Computed values

* GeBi2Te4, ultrathin sheet, +1% uniaxial strain in its plane, at right angles to a shortest lattice vector, other dimensions held: DFT-PBEsol (remark: doubtful) electron affinity 4.49 eV
* Zr2Se3S, sheet, +1.5% biaxial strain in its plane: DFT-PBEsol (remark: doubtful) electron affinity 5.25 eV
* ordered W0.5Mo0.5S2, ultrathin sheet, -1.5% uniaxial strain in its plane, at right angles to a shortest lattice vector: hybrid DFT (HSE06) electron affinity 3.98 eV
* Zr2SnPtSe8, sheet, +1.6% uniaxial strain along a shortest lattice vector, other dimensions held: DFT-PBE electron affinity 5.08 eV
* ordered In0.5Ga0.5S, ultrathin sheet: HSE03 (remark: doubtful) electron affinity 3.79 eV
* HfPtSe2Te2, ultrathin sheet, +1.5% biaxial strain in its plane: DFT-PBEsol (remark: doubtful) electron affinity 4.65 eV
* Sc2SeTe2, sheet: DFT (r2SCAN) electron affinity 4.93 eV
* HfZrTiSe6, ultrathin sheet, +2.4% biaxial strain in its plane: DFT (r2SCAN) electron affinity 5.39 eV
* SnCdSSe, ultrathin sheet, -1.6% biaxial strain in its plane: DFT (LDA) (remark: doubtful) electron affinity 4.14 eV
* GeSnSe4, sheet: DFT (LDA) electron affinity 5.87 eV
* GeTe, ultrathin sheet: PBE+SOC electron affinity 3.37 eV
* GeS2, ultrathin sheet: DFT-PBE electron affinity 4.33 eV
* ordered W0.5Mo0.5O3, ultrathin sheet, +3% biaxial strain in its plane: LAK (remark: doubtful) electron affinity 7.80 eV
* ordered AlTe0.25Se0.5S0.25, ultrathin sheet, +4% uniaxial strain in its plane, at right angles to a shortest lattice vector, other dimensions held: DFT-PBEsol (remark: doubtful) electron affinity 3.99 eV
* MnPS3, ultrathin sheet: DFT-PBE (remark: not the ground state) electron affinity 4.89 eV
* CdPb5O6, ultrathin sheet, on the lattice of CdSn5O6: DFT-PBE (remark: doubtful) electron affinity 2.61 eV